DFT results

compound & symmetry & case & observed & theory & calculated band gap [eV] \\
\hline
Pt4NiCu5 & - & (100) film, about 13 Å thick (on the ordered crystal's own axes), with Ru for the outermost Cu & - & HSE & 0.00 \\
Mg4Cu2Zn & R-3m & - & - & HSE & 0.00 \\
Sr5CaO6 & C2/m & (010) surface, 10.8 Å film & - & r²SCAN & 2.23 \\
BaO2 & No. 62 & - & - & GGA-PBEsol & 2.59 \\
KSnBr3 & No. 63 & (100) slab, 8.6 Å film & - & DFT-LDA & 2.17 \\
Ir5Pt & No. 65 & (100) slab, 7.7 Å film & - & HSE & 0.00 \\
SrH4N2 & No. 141 & - & - & HSE & 3.76 \\
Ca2TeF2 & No. 69 & - & - & mBEEF & 2.18 \\
TaPt2 & - & (001) film, about 8 Å thick ({11-20} on the underlying hexagonal axes), with Al for the outermost Ta & - & HSE03 & 0.00 \\
LaNi2Ga & No. 194 & (10-10) slab, 3.6 Å film & - & r²SCAN & 0.00 \\
Ni5PtAl2 & No. 139 & - & - & HSE & 0.00 \\
Y2Cr2C3 & No. 12 & (010) slab, 6.7 Å film & - & PBEsol+DMFT & 0.00 \\
Sn3SeTe2 & No. 164 & (11-20) slab, 6.5 Å film & - & N12-SX & 0.00 \\
CdSn4Se5 & No. 139 & (100) slab, 8.4 Å film & - & HSE & 1.37 \\
CaAu2Al & Pnma & - & - & HSE & 0.00 \\
VRh3 & No. 221 & (111) slab, 8.7 Å film & - & HSE & 0.00 \\
In2ZrTe3 & No. 12 & (010) slab, 12.8 Å film & - & HSE & 0.46 \\
Si5CGe4 & No. 8 & - & - & GGA-PBEsol & 0.00 \\
Nb5Mo4Al & No. 123 & - & - & HSE03 & 0.00 \\
gersdorffite-Pca21 (NiAsS) & - & (010) slab, 5.6 Å film & - & DFT-LDA & 0.00 \\
WNi4 & No. 87 & (101) slab, 6.0 Å film & - & HSE & 0.00 \\
La6CSb2 & - & (111) film, about 12 Å thick (on the ordered crystal's own axes), with Y for the outermost La & - & PBEsol+SOC & 0.00 \\
Y2Ir3Ga & No. 194 & (10-10) slab, 14.2 Å film & - & r2SCAN+SOC & 0.00 \\
Ir3S2 & No. 155 & - & - & OFR2 & 0.00 \\
Cu2SnP2 & No. 164 & - & - & HSE & 0.00 \\
CaMgAl & P-62m & (10-10) surface, 13.5 Å film & - & HSE & 0.00 \\
K2BF6 & No. 8 & - & - & r2SCAN+rVV10 & 0.00 \\
Ni3Sb & No. 139 & - & - & HSE & 0.00 \\
ScNbGe & - & (001) film, about 7 Å thick (on the ordered crystal's own axes), with Sb for the outermost Sc & - & BLYP & 0.00 \\
CsH & No. 194 & (10-10) slab, 11.2 Å film & CsH (Fm-3m): band gap = 4.4 eV (at zero pressure) & HSE & 2.34 \\
BaCo2P4 & I4/mmm & - & - & LAK & 0.00 \\
Ni2CuIn2 & No. 156 & (11-20) slab, 4.2 Å film & - & r2SCAN+rVV10 & 0.00 \\